[r²SCAN] monoclinic La2Pt6Sb (C2/m, monoclinic): total DOS at the Fermi energy calculated with SOC = 0.44 per eV per atom
[r²SCAN] Co2Te3 (R-3c): total DOS at the Fermi energy calculated with SOC = 0.34 per eV per atom
[r²SCAN] tetragonal CaAuGa3 (I4mm, tetragonal): total DOS at the Fermi energy calculated with SOC = 0.33 per eV per atom
[r²SCAN] orthorhombic MnSn2 (Fddd, orthorhombic): total DOS at the Fermi energy calculated with SOC = 0.48 per eV per atom
[r²SCAN] orthorhombic Y2Pt2In (Cmmm, orthorhombic): total DOS at the Fermi energy calculated with SOC = 0.49 per eV per atom
[r2SCAN+rVV10] TlPdNpS3 (P21/m): total DOS at the Fermi energy calculated with SOC = 0.21 per eV per atom
[r²SCAN] tetragonal Ca2IrPd3Si4 (P-4m2, tetragonal): total DOS at the Fermi energy calculated with SOC = 0.36 per eV per atom
[r²SCAN] cubic Ni3CrTe4 (P-43m, cubic): total DOS at the Fermi energy calculated with SOC = 0.67 per eV per atom
[r²SCAN] cubic Pd2CuBi (Fm-3m, cubic): total DOS at the Fermi energy calculated with SOC = 0.36 per eV per atom
[r²SCAN] IrPt (R-3m): total DOS at the Fermi energy calculated with SOC = 1.24 per eV per atom, cohesive energy including spin-orbit coupling = 5.74 eV per atom
[r²SCAN] tetragonal Mg2Pd6Au (P4_2/mnm, tetragonal): total DOS at the Fermi energy calculated with SOC = 0.42 per eV per atom
[r2SCAN+rVV10] triclinic TaMo4S10 (P1, triclinic): total DOS at the Fermi energy calculated with SOC = 0.21 per eV per atom